First-principles data

Mn$_2$O(BO$_3$) [P2$_1$/c, monoclinic]
functional: r2SCAN+U
E$_f$(V_O) at the surface: 2.89 eV